Q: What does r2SCAN+rVV10 give for an inhibitor layer of butylsilane (bound by SiH3(nBu) → SiC4H11* + ½ H2) on bare Cu(111) (1.48 nm² cell, 0.7 molecules per nm²)?
A: The work function is 4.38 eV.

Q: What does rev-vdW-DF2 give for S_Al in RhAl(110) (Al/Rh-terminated, site depth 2.2 Å) (remark: this method missed its lab check on pure metals)?
A: The substitution energy (S taken from gaseous H2S minus H2, Al returned to solid Al) is 2.88 eV and the segregation energy (from the like site 4.3 Å deep, negative if this site is favored) is -0.78 eV.

Q: What does LAK on r2SCAN geometries give for an O atom (bonded to 3 In and 1 Zn; 2.44 Å from the defect) at an O vacancy (charge 0; the missing O was bonded to 3 In and 1 Ga; nearest metals In at 1.6 Å, In at 2.2 Å, In at 2.5 Å, Ga at 2.6 Å and Zn at 3.4 Å) in amorphous InGaZnO4 of low density (4.75 g/cm³) (remark: such values missed their lab check; a learned potential made the glass; the sign means little, as η is near 1)?
A: The quadrupole coupling C_Q of ¹⁷O is 1.34 MHz.

Q: What does ωB97X-D3(BJ) give for gaseous GeHI (name: iodogermylene)?
A: The harmonic wavenumber (mode 1 of 3 in ascending order) is 260 cm-1, the harmonic wavenumber (mode 2 of 3 in ascending order) is 699 cm-1 and the harmonic wavenumber (mode 3 of 3 in ascending order) is 1966 cm-1.

Task: estimate the ωB97M-V//ωB97X-D3(BJ) result for the gas-phase dissociation FeCpH(CO)2⁺ → FeCpH(CO) + CO⁺ (remark: not checked against measurements; the double hybrid and the other functionals disagree).
Answer: dissociation energy at 0 K 8.31 eV

Task: estimate the r2SCAN-D4//ωB97X-D3(BJ) result for the gas-phase dissociative ionization e⁻ + Si(NMe2)2 → Si(NMe2) + NMe2⁺ + 2 e⁻ (remark: not checked against measurements; a ground state's spin is unsure; the ion is taken intact, though it has a lower isomer).
Answer: thermochemical threshold energy at 0 K 11.87 eV

Task: estimate the optB88-vdW//rev-vdW-DF2 result for Rh(c-CH2CH2CHCHCH2CHCHCH)* → Rh* + c-CH2CH2CHCHCH2CHCHCH* on Rh(211) (remark: the same calculation in rev-vdW-DF2 missed its lab check; the barrier may be too low, as DFT didn't follow the whole path; DFT didn't follow the whole path).
Answer: activation barrier from the adsorbed reactant 0.77 eV

Q: What does r2SCAN+rVV10 give for atomic F adsorbed on Si(100)-(2×1), with one OH and one H on each dimer, and every OH on the same side of the row (coverage 0.85 per nm²) (remark: a bond of the surface opens)?
A: The shortest bond from adsorbate F to surface Si is 1.62 Å.

Task: estimate the r²SCAN result for the O-H pair (O_{N}–H_{i}) in AlN (aluminium nitride) (charge state 0) (remark: such values missed their lab check, which had only other elements).
Answer: initial-state Al 2p binding-energy shift from the perfect crystal (mean over 2 atoms 1.5 Å from the defect's centre) 0.46 eV, initial-state Al 2p binding-energy shift from the perfect crystal (mean over 2 atoms 2.6 Å from the defect's centre) 0.47 eV, initial-state Al 2p binding-energy shift from the perfect crystal (one atom 2.7 Å from the defect's centre, the lower in value of 2 sorts there) -0.04 eV, initial-state Al 2p binding-energy shift from the perfect crystal (one atom 2.7 Å from the defect's centre, the higher in value of 2 sorts there) 0.03 eV, initial-state Al 2p binding-energy shift from the perfect crystal (mean over 2 atoms 3.6 Å from the defect's centre) -0.01 eV and initial-state Al 2p binding-energy shift from the perfect crystal (one atom 4.2 Å from the defect's centre) -0.18 eV

Q: What does LC-ωPBE-D3(BJ)/SMD//B3LYP-D4 with no outer waters give for the solution equilibrium [Ru(H2O)6]^3+ + C2H3O3^- <=> [Ru(C2H3O3)(H2O)4]^2+ + 2 H2O with water as the solvent (ligand, in any protonation state: glycolate) (remark: the same calculation in ωB97M-V/SMD missed its lab check; the method's mean absolute error on like measurements is 8.8 log units)?
A: The log10 of the binding constant at 25 °C is 14.3.

Q: What does r2SCAN-D4/SMD//B3LYP-D4 give for the aqueous cleavage of the B-O bond of B(OH)2-OSi(OH)3 (a cluster model of borosilicate glass) by HF with acetic acid (3 extra explicit H2O, [preassociated etchant] = 1 M, associative mechanism) (remark: this method missed its lab check)?
A: The Gibbs energy barrier at 25 °C (largest rise from the reactants or any minimum reached first) is 31.8 kJ/mol and the log10 of the Eyring rate per bond in s⁻¹ (25 °C, 1 mol/L of preassociated etchant) is 7.2.

Q: What does LDA on r2SCAN+rVV10 geometries give for a Pca2_1 Hf0.5Zr0.5O2 (111) slab in vacuum (4 cation layers) (spontaneous polarization along c, Hf/Zr/Hf/Zr plane sequence, 1 OH⁻/45 Å² added to the + face, 1 H⁺/45 Å² to the − face) (remark: not checked against measurements; sensitive to the arrangement of H)?
A: The vacuum level at the polarization's positive face minus that at its negative face is 0.43 eV.